At the HSE level, Cs3RbCa4As2Sb2 (I4mm) (remark: doubtful: it includes the strain energy of another functional's geometry) shows an energy relative to the composition-weighted average of Cs<sub>2</sub>Ca<sub>2</sub>AsSb and Rb<sub>2</sub>Ca<sub>2</sub>AsSb in their P4mm forms of 1.824 meV/atom.